DFT results

Within rev-vdW-DF2, solid Fe(C5Me5)(C11H11) (C11H11 has SMILES Cc1ccc(C)[c-]2cccc12) (molecular solid, P21/c, 4 f.u. per primitive cell) is found to have a Fe-C bond length (avg.) of 2.046 Å, a minimum intermolecular C–H distance of 2.63 Å, a smallest intermolecular H–H separation of 2.26 Å and a smallest intermolecular C–C separation of 3.44 Å.

Within rev-vdW-DF2, solid Fe(C6H4NS)(C5H5) (molecular crystal, space group Pnma, 4 formula units per primitive cell) is found to have a Fe-C bond length (avg.) of 2.036 Å, a minimum intermolecular C–H distance of 2.76 Å, a minimum intermolecular N–H distance of 2.66 Å and a smallest intermolecular H–H separation of 2.27 Å.

solid Fe(C5H4F)2 (C5H4F has SMILES Fc1cc[cH-]c1) (molecular solid, P21/c, 4 f.u. per primitive cell) was studied in rev-vdW-DF2, where its Fe-C bond length (avg.) equals 2.035 Å, its minimum intermolecular C–H distance equals 2.89 Å, its minimum intermolecular F–H distance equals 2.58 Å, its smallest intermolecular C–C separation equals 3.49 Å and its minimum intermolecular Fe–C distance equals 4.21 Å.

Within rev-vdW-DF2, solid Fe(C9H14P)(C5H5) (C9H14P has SMILES CC(C)(C)[PH+]=C1C=CC=C1) (molecular crystal, space group P212121, 4 formula units per primitive cell) is found to have a Fe-C bond length (avg.) of 2.037 Å, a minimum intermolecular C–H distance of 2.65 Å, a smallest intermolecular H–H separation of 2.35 Å, a smallest intermolecular C–C separation of 3.57 Å and a minimum intermolecular Fe–C distance of 4.32 Å.